DFT results

At the r2SCAN+rVV10 shifted to the HSE06 gap level, monoclinic ZnGeF4 in C2/c, No. 15 shows a refractive index at long wavelengths of 1.70, an electronic permittivity of 2.90, a refractive index at 589 nm of 1.74, a birefringence at long wavelengths of 0.087, a birefringence at 589 nm of 0.104 and a Abbe number of 25.
According to r2SCAN+rVV10 shifted to the HSE06 gap, monoclinic SrCu2F8 in C2/m, No. 12 has a refractive index at long wavelengths of 1.61, an electronic permittivity of 2.60, a refractive index at 589 nm of 1.65, a birefringence at long wavelengths of 0.301, a birefringence at 589 nm of 0.336 and a Abbe number of 25.
According to r2SCAN shifted to the HSE06 gap, Na3Ga3Te2O12 in Ia-3d has a refractive index at long wavelengths of 1.79, an electronic permittivity of 3.20, a refractive index at 589 nm of 1.82, a Abbe number of 38, an onset of direct absorption at 1 per μm of 4.57 eV and a computed onset above band gap of 0.57 eV.
According to r2SCAN+rVV10 shifted to the HSE06 gap, monoclinic CuAuI2 in Pm, No. 6 has a refractive index at long wavelengths of 2.53, an electronic permittivity of 6.40, a refractive index at 589 nm of 2.71, a birefringence at long wavelengths of 0.422, a birefringence at 589 nm of 0.575 and an onset of direct absorption at 1 per μm of 1.13 eV.